compound & space group & system & method & result & expt. \\
\hline
Sc2BiAsO6 & R3m & - & DSH & calculated energy gap 5.90 eV & - \\
ordered ZnS0.5Te0.5 & R3m & +3% biaxial strain parallel to (10-10) & HSE & calculated energy gap 0.94 eV & unstrained ZnS0.5Te0.5 (alloy): band gap = 2.36 eV \\
Rb2MnCl5Br & I4mm & - & TASK & calculated energy gap 0.90 eV & - \\
HfMoS2Te2 & P-3m1 & - & PBEsol+DMFT & largest screened d-shell local moment in the paramagnetic phase 2.026 μB; largest instantaneous d-shell magnetic moment 2.546 μB & - \\
PtAuZn & I4mm & - & HSE & mean atomic volume 15.4 Å³ per atom & - \\
Cu3Au3Ga2 & Fmmm & - & rMS-RPBEl & DOS near EF (about ±0.4 eV) 0.311 states/eV per atom & - \\
lithium hydrogen selenide & R3m & - & PET-OMAD-S (machine-learned potential) & mean atomic volume 14.8 Å³ per atom & - \\
Hf2N2Te & Immm & - & PET-MAD-S 1.6 (machine-learned potential) & formation energy -1.68 eV atom⁻¹ & - \\
Be2CdZn2Te5 & I-4m2 & - & HSEsol & effective mass of electrons 0.26 m₀ & - \\
WPt3 & Pmmm & - & GGA-PBEsol & calculated energy gap 0.00 eV & - \\
MgGaAlO4 & Imma & - & MACE-MPA-0 (machine-learned potential) & mean atomic volume 10.2 Å³ per atom & - \\
ottemannite tin sesquisulfide & - & -1.5% biaxial strain parallel to (001) & r2SCAN+rVV10 & lowest optical-branch frequency at the BZ center (negative for an imaginary mode) 34.46 cm-1 & - \\